First-principles data

Crystal, Space group, System, Theory, Remark, Result
(100)-oriented TiPdAlAs surface, "Pmn21, orthorhombic", 3.6 Å slab, GGA-PBE, -, density of states within about 0.2 eV of the Fermi energy 0.739 states/eV per atom
IrO2, "P42/mnm, tetragonal", -, GGA-PBE, -, density of states within about 0.4 eV of the Fermi energy 0.492 states/eV per atom
ordered PtGe0.5Si0.5, -, "(100)-oriented slab, thickness ≈ 7 Å, indices referred to the ordered cell, Sn substituted for the outermost Ge", GGA-PBEsol, -, calculated band gap 0.00 eV
LiGaTe2, -, "(11-20)-oriented slab, thickness ≈ 11 Å, indices referred to the ordered cell, Se substituted for the outermost Te", HSEsol, -, E_vac − E_VBM 5.77 eV
(11-20)-oriented Ga2NAs surface, "P3m1, trigonal", 5.4 Å slab, r²SCAN, doubtful: it includes the strain energy of another functional's geometry, surface formation energy 0.43 J/m2
BN, -, "neutral N vacancy in a sheet, under +1.6% of biaxial strain in its plane, 32-atom cell", GGA-PBE, -, E_vac − E_VBM 3.05 eV
(100)-oriented D022 TiAl3 surface, -, 9.6 Å slab, LDA, -, WF 4.42 eV
(001)-oriented Co2Cu3 surface, "Immm, orthorhombic", 6.3 Å slab, GGA-PBEsol, -, mean NN distance 2.426 Å; film thickness (nucleus to nucleus) 4.917 Å; shortest interatomic distance 2.417 Å